Computed values

Task: estimate the r2SCAN+rVV10//rev-vdW-DF2 result for the SiHCl3 adsorbate on Mo(321) (remark: the same calculation in rev-vdW-DF2 missed its lab check on binding energies; some starts fell apart, so it may be short-lived).
Answer: ΔG_ads (harmonic approximation, 200 °C, 10 Pa) 0.19 eV, ΔG_ads (harmonic approximation, 300 °C, 10 Pa) 0.43 eV and ΔG_ads (harmonic approximation, 400 °C, 10 Pa) 0.66 eV